DFT results

With r²SCAN + dilute-defect thermodynamics, we obtain for Al₃Nb (niobium trialuminide) (space group I4/mmm) (Nb-rich by 0.2 at.%, D0_22 phase) (remark: this method missed its lab check on diffusion in compounds; uses lower magnetic states in which it wasn't relaxed) an effective activation energy for diffusion in the basal plane via the Nb antisite-vacancy pair at 300 °C (formation + migration) of 2.70 eV.